Calculated properties

PET-OMat-S+D3(BJ) (machine-learned potential) run on Na2HCl [R-3m] finished: bulk elastic modulus = 26 GPa
GGA-PBE run on Hf3N4 [Fd-3m, cubic] finished: bulk elastic modulus = 221 GPa; vs lab value: Hf3N4 (cubic (c-Hf3N4), I-43d): bulk modulus = 227 GPa
r²SCAN+rVV10 run on InLu2Mg [Fm-3m, cubic] finished: bulk elastic modulus = 63 GPa
GGA-PBEsol run on InGa4As5 [I-4m2] finished: bulk elastic modulus = 66 GPa
r²SCAN run on Ge3N4 [I-43d, cubic] finished: bulk elastic modulus = 206 GPa; vs lab value: Ge3N4 (γ, Fd-3m): bulk modulus = 296 GPa
SevenNet-0 (machine-learned potential) run on In2BAs3 [P3m1] finished: bulk elastic modulus = 56 GPa
PET-OMat-S+D3(BJ) (machine-learned potential) run on ordered MgS0.25Se0.5Te0.25 [Pm, monoclinic] finished: bulk elastic modulus = 47 GPa
MACE-MPA-0 (machine-learned potential) run on K3Ru2OBr10 [I4/mmm] finished: bulk elastic modulus = 14 GPa